Calculated properties

[AM05] YBiO4 (C2/c): calculated E_gap = 0.80 eV
[optB88-vdW] ordered Hf₀.₂₅Zr₀.₇₅Cl₂ (#160): E_f = -1.90 eV atom⁻¹